DFT results

1. ordered BaZr₀.₅Ti₀.₅O₃ (P4/mmm, #123), P = 8 GPa: PBE volume 14 Å3/atom
2. ordered MoS₀.₅SeTe₀.₅ (P3m1, #156): MACE-MPA-0+D3(BJ) (machine-learned potential) (remark: without LO-TO splitting) highest-frequency Γ mode without LO–TO splitting 413 cm⁻¹
3. lithium metathioborate (P3m1, #156): SevenNet-l3i5 (machine-learned potential) (remark: without LO-TO splitting) highest-frequency Γ mode without LO–TO splitting 831 cm⁻¹
4. ordered Na₀.₅Li₀.₅S (P3m1, #156), under biaxial strain of +1.5% in the (0001) plane, other dimensions fixed: PBEsol hole conductivity effective mass (directional harmonic mean) 1.476 mₑ, E(ε) − E(0) 1.828 meV/atom, direction-averaged in-plane stress σip (positive for tension) 1.266 GPa
5. La₂Mn₂O₃Se₂ (I4/mmm, #139), NM calculation: PBEsol density of states within about 0.2 eV of the Fermi energy 0.918 states/eV per atom
6. W2GeSi3 (Cmmm), -1% uniaxial strain along [100]: PBEsol volume 14 Å3/atom
7. tantalum arsenide (I4₁md, #109), biaxially strained by -0.75% in the (001) plane: PBE volume 18 Å3/atom
8. ordered ZrGe₀.₅Si₀.₅S (P-4m2, #115), biaxially strained by -0.8% in the (001) plane: PET-OMat-S (machine-learned potential) E(ε) − E(0) 1.774 meV/atom, direction-averaged in-plane stress σip (positive for tension) -2.099 GPa
9. Ta6CN2 (C2/m), +1.2% biaxial strain in the (001) plane: r2SCAN length of lattice vector a 11.29 Å, cell parameter along the b axis 3.137 Å, unit-cell edge length c 7.165 Å, crystallographic density Dx 15.17 g/cm³, average nearest-neighbour interatomic distance 2.182 Å, shortest Ta–neighbor distance in the first coordination shell 2.180 Å
10. ordered InTe₀.₅Se₀.₅, nanosheet, both in-plane lattice constants changed by +0.75%: PBEsol (remark: doubtful) ionisation energy 5.4 eV
11. MnFePt6 (P4/mmm), +1% uniaxial strain along [110]: r2SCAN average strain perpendicular to the loading direction -0.317 %
12. strontium hafnate (P6₃/mmc, #194): PBEsol crystallographic density Dx 7.256 g/cm³, average nearest-neighbour interatomic distance 2.161 Å, length of lattice vector a 5.845 Å, unit-cell edge length c 14.58 Å, mean distance between the hafnium site and the 6 closest atoms 2.069 Å [experiment: SrHfO3 (orthorhombic perovskite, Pnma): density 7.6 g/cm³]
13. Cl₂CuI₂Sb (P3m1, #156), P = 1 GPa: LDA density of states within about 0.2 eV of the Fermi energy 0.619 states/eV per atom
14. ordered Ga₀.₅Al₀.₅N (P4/mmm, #123): PBEsol crystallographic density Dx 5.826 g/cm³, average nearest-neighbour interatomic distance 2.071 Å, length of lattice vector a 2.929 Å, unit-cell edge length c 4.145 Å, mean distance between the gallium site and the 6 closest atoms 2.071 Å
15. AuIn (Cmmm, #65): PBE volume 22 Å3/atom
16. TaWS2Se2 (P-6m2): PBE calculated band gap Eg 0.0 eV